First-principles data

Sr13Y6F43 (R3) by r2SCAN => net magnetic moment μ 0.02 μB/atom
orthorhombic Fe<sub>2</sub>OF<sub>3</sub> (Amm2) by r2SCAN+U shifted to the HSE06 gap => n(0) 1.81, high-frequency dielectric constant ε<sub>∞</sub> 3.26, refractive index at a wavelength of 589 nm 1.88, long-wavelength birefringence 0.207, optical birefringence at 589 nm 0.273, direct absorption edge (α = 1 μm⁻¹) 3.21 eV
tetragonal TiNbSn<sub>2</sub>Sb<sub>2</sub> (P4mm) by r2SCAN => nearest-neighbour spacing d(Sn–Sn) 2.79 angstrom, Ti–Sb nearest-neighbor distance 2.90 angstrom, Nb–Sb nearest-neighbor distance 2.97 angstrom
monoclinic C<sub>4</sub>H<sub>6</sub>CoO<sub>6</sub> (P2<sub>1</sub>/c) by r2SCAN+U+rVV10 => second-order elastic constant C<sub>46</sub> -9.6 GPa
trigonal NiV<sub>2</sub>O<sub>6</sub> (P-31m) by r2SCAN+U => highest spin moment in any atom-centred sphere 1.69 μB
rhombohedral Zr<sub>2</sub>C (R-3m) by r2SCAN => unscreened Drude ħω_p 3.92 eV, lowest bare plasma energy over all polarisations 3.02 eV, lowest plasmon energy ħω_pl 16.42 eV, solar absorptance at zero transmittance 49 %, luminous transmittance T<sub>lum</sub> for a 10 nm thin film 38 %, hyperbolic bandwidth 0.00 eV
CsMoSbO6 (Ima2) by r2SCAN => conduction-band density-of-states effective mass 6.4 mₑ, conduction band effective density of states N<sub>c</sub> at 300 K 4e+20 per cm³, splitting between the lowest and second-lowest conduction bands 0.23 eV, effective mass of a hole (m*<sub>h</sub>) 3.0 mₑ, hole density-of-states effective mass 4.4 mₑ, N<sub>V</sub> (300 K) 2.3e+20 per cm³
tetragonal NbPd<sub>4</sub>Al<sub>5</sub> (P4/mmm) by r2SCAN => hyperbolic bandwidth 0.00 eV, mean imaginary dielectric constant ε₂ due to interband transitions at wavelengths of 800 to 2500 nm 33
rhombohedral Zr<sub>2</sub>Co<sub>3</sub>Sn<sub>2</sub> (R3m) by r2SCAN => E<sub>form</sub> -0.41 eV per atom
YVF6 (Fm-3m) by r2SCAN+U => N<sub>V</sub> (300 K) 1.5e+21 per cm³, valence-band separation E<sub>v1</sub> − E<sub>v2</sub> within the VBM spin channel 0.00 eV
tetragonal SmRh<sub>2</sub>Ge<sub>2</sub> (I4/mmm) by r2SCAN => real part of the relative permittivity at 633 nm -0.46, imaginary dielectric function ε<sub>2</sub>(633 nm) 16
orthorhombic Ba<sub>4</sub>MgSi<sub>2</sub>N<sub>6</sub> (Fddd) by HSE06 => calculated E<sub>gap</sub> 2.55 eV
tetragonal CuMgZn<sub>2</sub>Se<sub>4</sub> (I-42m) by r2SCAN => Cu–Se nearest-neighbor distance 2.40 angstrom, Zn–Se nearest-neighbor distance 2.45 angstrom, Mg–Se nearest-neighbor distance 2.56 angstrom
monoclinic Ag<sub>3</sub>GaSe<sub>3</sub> (P2<sub>1</sub>/c) by r2SCAN => Ga–Se nearest-neighbor distance 2.38 angstrom, Ag–Se nearest-neighbor distance 2.58 angstrom
monoclinic C<sub>5</sub>H<sub>11</sub>NO (P2<sub>1</sub>/c) by HSE06 => calculated E<sub>g</sub>^dir 6.85 eV, calculated E<sub>g</sub>^SOC 6.82 eV
orthorhombic BiNiB<sub>3</sub>O<sub>7</sub> (Aem2) by HSE06 => calculated E<sub>gap</sub> 4.08 eV